DFT results

- tetragonal As4Cs4HfLi2Mg (space group #121): G₀W₀@r2SCAN calculated G₀W₀ gap 2.08 eV
- hexagonal GeMn3Zr2 (space group #194): r2SCAN maximum on-site magnetic moment 3.39 μB, magnetisation μ_0M 0.00 T, magnitude of the spin polarisation of the Fermi-level density of states 0.00 %, energetic preference for ferromagnetism over the lowest-lying alternative ordering -52 meV per magnetic atom
- monoclinic Ca9O12Y2 (20-1) surface (space group #12): r2SCAN surface energy σ 1.31 J/m^2
- orthorhombic CdGaNaSSe4Zn2 (space group #19): r2SCAN net spin moment 0.00 μB/atom
- Cd4Te3Se (space group Pmm2): HSE06 p-type Fermi surface complexity factor calculated with the HSE06 hybrid functional 1.0, smallest principal hole effective mass (HSE06) 0.28 m_0, maximum effective mass of holes over all directions with the HSE06 hybrid functional 1.00 m_0, smallest HSE06 direct gap between the top two valence bands near the band edge 0.03 eV, assured HSE06 complexity factor for holes 1.0, assured HSE06 hole DOS effective mass 0.48 m_0
- FeZn2 (space group P4/mmm), (301) surface: r2SCAN vacuum work function 4.13 eV
- tetragonal RbSi4Ta16Te16 (space group #83): r2SCAN+rVV10 flatness of the Wulff construction 1, elongation of the equilibrium morphology 9.95, formation energy of a 5-nanometer particle -0.538 eV atom⁻¹
- tetragonal Ag2Al5Mn9 (space group #123): r2SCAN (remark: the magnetic order is undecided) maximum on-site magnetic moment 3.83 μB, magnetisation μ_0M 0.00 T, magnitude of the spin polarisation of the Fermi-level density of states 0.00 %, energetic preference for ferromagnetism over the lowest-lying alternative ordering -60 meV per magnetic atom
- MnPd2 (space group Pnma), (013) surface: RPBE (remark: on (013), nearest to Mn and Pd) RPBE dissociative adsorption energy of CO2 (adjacent fragments) -0.61 eV
- triclinic BeBi7Pd16 (space group #2): r2SCAN shear modulus G 21 GPa, E-modulus 59 GPa
- triclinic CaO9Si4 (space group #2): r2SCAN net spin moment 0.00 μB/atom
- trigonal CN2O2Pr2 (space group #164): r2SCAN cell volume per atom 16.2 A^3/atom
- hexagonal Ag13N11Ta12 (0001) surface (space group #187), slab: large: learned potential, on a structure that it relaxed and DFT didn't oxygen adsorption energy predicted by a machine-learning interatomic potential on a structure optimised by the potential rather than by DFT 2.47 eV, sulfur adsorption energy predicted by a machine-learning interatomic potential on a structure optimised by the potential rather than by DFT -0.27 eV, chlorine adsorption energy predicted by a machine-learning interatomic potential on a structure optimised by the potential rather than by DFT -0.83 eV
- orthorhombic HfLa2SeTe4 (space group #62), start: r²SCAN: G₀W₀@r2SCAN minimum over k of E_c(k) − E_v(k) in r2SCAN-based G0W0 1.33 eV, difference between the direct and fundamental band gaps (G0W0 from r2SCAN) 0.00 eV
- tetragonal Ba2CaMoO6 (space group #87): r2SCAN E_f -2.95 eV atom⁻¹
- orthorhombic Al2CuRh (221) surface (space group #67): r2SCAN+rVV10 surface energy σ 2.15 J/m^2